First-principles data

DFT-LDA run on TlSbS3 [Cmc21] finished: average volume per atom = 22.9 Å^3/atom
PET-MAD-S 1.6 (machine-learned potential) run on LaScGa₂ [P4/mmm], -0.5% uniaxial strain along [001] finished: average volume per atom = 22.4 Å^3/atom